Within HSE06+SOC, holes in the valence band of tetragonal CaSn₄Te₅ [I4/mmm] is found to have a thermoelectric power (TEP) at 900 K with doping of 1e+18 per cubic centimetre of 131 μV/K, a thermoelectric power (TEP) at 900 K with doping of 1e+19 per cubic centimetre of 258 μV/K, a thermoelectric power (TEP) at 900 K with doping of 1e+20 per cubic centimetre of 183 μV/K and a thermoelectric power (TEP) at 900 K with doping of 1e+21 per cubic centimetre of 70 μV/K. Within HSE06+SOC, holes in LaVO4 [P4/nbm] is found to have a thermoelectric power (TEP) at 900 K with doping of 1e+18 per cubic centimetre of 869 μV/K, a thermoelectric power (TEP) at 900 K with doping of 1e+19 per cubic centimetre of 671 μV/K, a thermoelectric power (TEP) at 900 K with doping of 1e+20 per cubic centimetre of 472 μV/K and a thermoelectric power (TEP) at 900 K with doping of 1e+21 per cubic centimetre of 274 μV/K.